Computed values

r²SCAN+rVV10 predicts that Hg3K2Br8 (space group C2/m, #12) has an electron band mass of 0.54 m_0. r²SCAN shifted to the HSE06 gap gives Na3Tm2ScSe6 (space group C2/m) a zero-frequency electronic refractive index of 2.38, an ion-clamped dielectric constant of 5.65, a real refractive index (589 nm) of 2.54, a Δn (long-wavelength limit) of 0.149, a birefringence at 589 nm of 0.210 and a direct absorption edge (α = 1 μm⁻¹) of 3.29 eV. DFT-r2SCAN predicts that PtRhMnTi (space group F-43m, #216) has an interband contribution to ε2 at 0.5 eV of 61, an interband contribution to ε2 at 0.75 eV of 36, an interband contribution to ε2 at 1 eV of 19, an interband contribution to ε2 at 1.25 eV of 20, an interband contribution to ε2 at 1.5 eV of 22 and an interband contribution to ε2 at 2 eV of 18. DFT-HSE06 gives NiPt5 (space group Cmmm) a calculated VBM–CBM gap of 0.0 eV. DFT-r2SCAN predicts that RhTiSr (space group P4/nmm, #129) has a worst-axis ρ0λ of 59.3 ×10⁻¹⁶ Ω m². r²SCAN+rVV10 shifted to the HSE06 gap predicts that CeRb2Br2Cl4 (space group I4/mmm, #139) has a direct absorption edge (α = 1 μm⁻¹) of 3.14 eV, a calculated energy difference ΔE (absorption onset minus band gap) of 0.23 eV, a direct absorption edge (α = 10 μm⁻¹) of 3.44 eV, a coefficient of direct absorption for 589 nm light of 0.00 per μm and a theoretical maximum power conversion efficiency of a 0.5 μm thick solar cell from direct absorption of 2.9 %. DFT-r2SCAN predicts that Zn2Cu2Ni3 (space group C2/m, #12) has a Bader partial charge averaged over Ni sites of -0.13 e, a Bader partial charge averaged over Cu sites of -0.06 e and a Bader partial charge averaged over Zn sites of 0.25 e. DFT-r2SCAN predicts that Pt4TiCa2Ge3 (space group P-4m2, #115) has a mean atomic volume of 19 A^3/atom. r²SCAN+rVV10 gives C17H17N3O2 (space group Pc, #7) an E_hull of 187 meV/atom, a cohesive energy (E_coh) of 5.02 eV/atom and a density of 1.40 g/cm3. r²SCAN shifted to the HSE06 gap gives CeRb4O4 (space group P-1, #2) an index of refraction at 589 nm for light polarized 50° from the c-axis of 1.76, a refractive index at 589 nm for light polarized at 19° to a of 1.77 and an index of refraction at 589 nm for light polarized 40° from the c-axis of 1.79. DFT-r2SCAN gives Sn5Ce2 (space group Cmmm, #65) a per-atom electron population of the occupied Sn(5p) states of 2.4 and an EF-referenced center of mass of the occupied Sn 5p partial DOS of -2.59 eV. r²SCAN+U gives InNp2F8 (space group C2/m) a mean atomic volume of 16 A^3/atom. DFT-HSE06 predicts that K2MnC2O6 (space group R-3m, #166) has a calculated smallest valence-to-conduction band separation at the same k-point of 5.32 eV. DFT-r2SCAN predicts that Zn2Ir2FeMnTa2 (space group P-4m2, #115) has an interband contribution to ε2 at 0.5 eV of 45, an interband contribution to ε2 at 0.75 eV of 42, an interband contribution to ε2 at 1 eV of 33, an interband contribution to ε2 at 1.25 eV of 20, an interband contribution to ε2 at 1.5 eV of 22 and an interband contribution to ε2 at 2 eV of 19. r²SCAN+rVV10 predicts that Hg3As2Br2 (space group P-1) has a ΔHf of -0.3 eV/atom. r²SCAN+rVV10 predicts that CuSm2CsSe4 (space group Cmcm, #63) has an energy separation between the two highest valence bands of 0.00 eV. r²SCAN+U+rVV10 predicts that FeSb2F12 (space group P-1, #2) has a per-atom electron population of the occupied F(2p) states of 5.6 and an occupied F 2p band center relative to the valence band maximum of -4.78 eV. DFT-r2SCAN gives Mo3Sc2Si4 (space group P21/c, #14) a worst-axis ρ0λ of 65.4 ×10⁻¹⁶ Ω m². DFT-r2SCAN predicts that V2ZnTe2O10 (space group P-1, #2) has a per-atom electron population of the occupied Zn(3d) states of 9.9, an occupied Zn 3d band center relative to the valence band maximum of -4.48 eV, a per-atom electron population of the occupied V(3d) states of 2.9, an occupied V 3d band center relative to the valence band maximum of -3.71 eV, a per-atom electron population of the occupied Te(5s) states of 1.4 and an occupied Te 5s band center relative to the valence band maximum of -8.11 eV. DFT-r2SCAN predicts that Ga2InPd2 (space group P-3m1, #164) has a Bader partial charge averaged over Pd sites of -0.73 e, a Bader partial charge averaged over In sites of 0.68 e and a Bader partial charge averaged over Ga sites of 0.39 e. DFT-r2SCAN predicts that HgNa2O2 (space group I4/mmm, #139) has a shear modulus μ of 24.7 GPa, a Young modulus of 63.9 GPa, a Poisson ratio (ν) of 0.29, a density of 6.06 g/cm3, a bulk modulus (K) of 47.4 GPa and a universal elastic anisotropy index of 2.4. r²SCAN+rVV10 predicts that NpCaRb2Te4 (space group P2/m, #10) has a per-atom electron population of the occupied Rb(4p) states of 6.0, an occupied Rb 4p band center relative to the valence band maximum of -11.10 eV, a per-atom electron population of the occupied Np(6d) states of 2.3, a per-atom electron population of the occupied Np(5f) states of 4.0, an occupied Np 5f band center relative to the valence band maximum of -1.16 eV and a per-atom electron population of the occupied Te(5s) states of 1.8. DFT-r2SCAN gives GaTcTi2 (space group P4/mmm, #123) an unsigned quadrupole coupling constant (QCC) of Tc of 20.3 MHz, a highest nuclear quadrupole resonance frequency of technetium of 3.38 MHz, a Ga-site Vzz of -2.55 ×10²¹ V/m², a Ga-site field-gradient asymmetry parameter of 0.00, an unsigned quadrupole coupling constant (QCC) of Ga of 10.5 MHz and a highest nuclear quadrupole resonance frequency of gallium of 5.26 MHz. r²SCAN+U gives dichromium pentoxide (space group P212121, #19) a bulk modulus B0 of 46 GPa.